An O atom (bonded to 2 Ga and 1 Zn; 2.99 Å from the defect) at interstitial H (charge +1; as a hydroxyl; nearest metals In at 2.4 Å, In at 2.6 Å, Ga at 2.9 Å, Ga at 3.0 Å and Zn at 3.2 Å) in amorphous InGaZnO4 of low density (5.24 g/cm³) was studied in HSE06 on r2SCAN geometries (remark: such values missed their lab check; a learned potential made the glass), where its electric quadrupole coupling constant C_Q of the O-17 nucleus equals 5.50 MHz.
Within LAK, Ti on Al's site in a stack of amorphous Al2O3 between TiN(001) electrodes (2.0 Å from the electrode's outer plane at interface 1, at a site bonded to 4 O, 8.6×10¹³ per cm²) (remark: one site in one model; the defect moves or rebonds away from this site; includes a wider rearrangement of the stack; another form of the defect shifts it differently; only its sign was checked against measurements) is found to have an electron barrier shift (positive for an increase in effective work function) of 0.60 eV.
the reaction SiHOC(CF3)(CHC(CF3)(O))* → SiOC(CF3)(CHC(CF3)(O))* + H* on Ru(0001) was studied in rev-vdW-DF2 (remark: not checked against measurements), where its ΔE<sub>rxn</sub> (species adsorbed separately) equals -0.33 eV.
The reaction O-GaEt2* + H2O → O-GaEt(OH)* + C2H6 (co-reactant's ligand exchange; following O-H* + GaEt3 → O-GaEt2* + C2H6; the grafted Ga is bonded to one O and one OH of the surface) on OH-covered wurtzite ZnO(0001) with 5.6 bridging OH groups per nm² (1.08 nm² cell) was studied in r2SCAN+rVV10 (remark: this method missed its lab check on barriers; a higher saddle may lie on the way; the barrier may be largely the molecule's release from another site; the polar slab has an unscreened field; the saddle covers only a later part of the step), where its surface reaction barrier from the adsorbed reactant, E<sub>act</sub> equals 1.51 eV, its E<sub>TS</sub> relative to separated reactants equals 0.07 eV and its E<sub>a</sub>,rev (from adsorbed products) equals 1.47 eV.